With PBEsol on r2SCAN+rVV10 geometries, we obtain for a free-standing (001) film of 6 cation layers cut from polar orthorhombic (Pca21) Hf0.5Zr0.5O2 (polar axis c, Hf and Zr in alternate planes, 1×2 cell, with 2 × (OH⁻ added on the positive face and H⁺ added on the negative face), doped with 1 Si for Hf per 53 Å² cell, dopants in the outermost cation layer at the polarization's positive face) (remark: the same calculation in r2SCAN+rVV10 missed its lab check; the doped film is only metastable with the dopants in the middle) a segregation energy from the film's middle (negative if favorable) of -1.221 eV per Si.
Calculations on a free-standing (100) slab of polar orthorhombic (Pca21) HfO₂ with 6 cation layers (polar axis c, 1×2 cell, bare, doped with 1 Si for Hf per 51 Å² cell, dopants in the outermost cation layer) with r2SCAN on r2SCAN+rVV10 geometries (remark: the same calculation in r2SCAN+rVV10 missed its lab check; the doped film is only metastable; includes the doped film's leaving its phase with the dopants in the middle) yield a segregation energy from the film's middle (negative if favorable) of -0.423 eV per Si.